Computed values

Within DFT (r2SCAN), a cadmium-for-gallium substitution (CdGa) in CuAu-I ordered InGaAs2 (-1 charge state, (001) monolayer superlattice of In and Ga planes approximating the largely random alloy) (remark: such values missed their lab check; one k-point can split like atoms by about 0.3 eV) is found to have an initial-state As 3d core-level binding-energy shift relative to the perfect crystal, averaged over 4 atoms 2.6 Å from the defect center of -0.56 eV.
A pair made of antisite arsenic on the boron sublattice and antisite arsenic on the boron sublattice (AsB–AsB) in cubic boron monoarsenide in F-43m (charge state 0) was studied in DFT (r2SCAN) (remark: such values missed their lab check; one k-point can split like atoms by about 0.3 eV), where its initial-state As 3d BE shift vs. pristine bulk (one atom, 3.8 Å from defect center) equals -0.11 eV.